Simulation summary

- Sc6Si2Te3Se in P-1, neutral Te vacancy (site 2 of 2), 36-atom cell: TM average DOS within approximately ±0.4 eV of the Fermi level 0.440 states/eV per atom
- ordered SnS0.5Se1.5 in R-3m, no. 166, isolated sheet, number of layers: 2: r2SCAN+D3(BJ) electron affinity (EA) 5.52 eV
- Sc6AsS5 (010) in C2/m, no. 12, 11.0 Å thick film: SevenNet-0 (machine-learned potential) surface energy γ 0.87 J/m2
- Ca2Cu3Zn in P63/mmc, (10-10) surface, 9.2 Å film: DFT (PBEsol) (remark: doubtful) average DOS within approximately ±0.2 eV of the Fermi level 0.541 states/eV per atom
- Ti2CSi in P6_3/mmc, no. 194, substitutional Ga impurity at the Si site, substituted fraction x = 1/8: DFT-LDA average DOS within approximately ±0.4 eV of the Fermi level 0.375 states/eV per atom
- CdZn3Sn2O8 in R-3m, no. 166, neutral antisite Cd on the Sn sublattice, simulation box of 28 atoms: DFT (PBEsol) M_tot per cell 2 μ_B, max. atomic spin moment m_s 0.313 μ_B
- AlIn4NAs3Sb in Cm, no. 8: PET-OMAD-S (machine-learned potential) (remark: doubtful: the cell and its end members may not have kept one structure) ΔE_mix vs. Cm Al5NAs3Sb and Cm In5NAs3Sb 25.28 meV/atom
- Co2Ga2Sn (0001) in P-3m1, no. 164, 14.6 Å thick film: DFT (r2SCAN) electron work function 4.82 eV
- Ba2CdB2O6 in C2/m, (100) surface, 12.7 Å film: r2SCAN+D3(BJ)+SOC surface energy γ 0.97 J/m2
- TiZnIn2 in P4/mmm, no. 123, substitutional Au impurity at the Zn site, substituted fraction x = 1/8: MACE-MPA-0 (machine-learned potential) energy of substitution -0.52 eV
- SbTe in P-3m1, no. 164, substitutional Mn impurity at the Sb site (site 1 of 3), substituted fraction x = 1/18: SevenNet-l3i5+D3(BJ) (machine-learned potential) energy of substitution 0.03 eV
- SbSe2 in C2/m, no. 12, isolated sheet, 1-layer: HSE12 electron affinity (EA) 3.71 eV
- K3AgH4 in Imm2: M05 calculated VBM–CBM gap 3.92 eV
- NbGaF6, (001) film, about 13 Å thick (on the ordered crystal's own axes), with Br for the outermost F: hybrid DFT (HSE06) calculated direct gap E_g,dir 3.687 eV
- ZrW4Mo5 (101) in P4/mmm, no. 123, 6.2 Å thick film: HISS (remark: doubtful) average DOS within approximately ±0.2 eV of the Fermi level 0.537 states/eV per atom
- Ca8N4Se in I-4m2, no. 119, neutral Ca interstitial, pure-element reservoirs, 26-atom supercell: DFT-LDA (remark: doubtful: it includes the strain energy of another functional's geometry) E_f 0.75 eV